a-SiO2 with F coverage of 4.1 nm⁻², C atom (in C3H6O; bonded to 3 H and C; C-C 1.51 Å) of reacted acetone (inserted into a surface Si-O bond), areal coverage of 0.69 per square nanometer by HSE06 ΔSCF on r²SCAN+rVV10 geometries (remark: not checked against measurements; one small patch, and a learned potential made the glass; the surface is metastable, as it has a lower form; other products may be lower) → core-level C 1s binding-energy shift (relative to C bonded to 3 H and C in gaseous acetone) -0.68 eV
monoclinic hafnium dioxide, boron-on-hafnium substitution (B_Hf), charge 0, spin 1/2, about C1 symmetry, nucleus: Hf with 7 O at 2.02 to 2.35 Å, 2.11 Å from the atom with the most spin by PBEsol on HSE06 geometries → Voronoi spin population of the atom -0.010 electrons